Q: What does HSE06 give for Cu on Ge's site in diamond-cubic Ge (Fd-3m) (at the measured lattice, charge -1, spin 1, about C3v symmetry, nucleus: Ge with 4 Ge at 2.45 to 2.46 Å, 6.15 Å from the atom with the most spin, mean of 6 alike) (remark: the ground state is unsure; probably depends on the cell's size; sensitive to the k-mesh; the isotropic part lacks core polarization)?
A: The principal ⁷³Ge hyperfine value (smallest in size) is -1.49 MHz, the principal ⁷³Ge hyperfine value (middle in size) is -1.60 MHz and the principal ⁷³Ge hyperfine value (largest in size) is -4.77 MHz.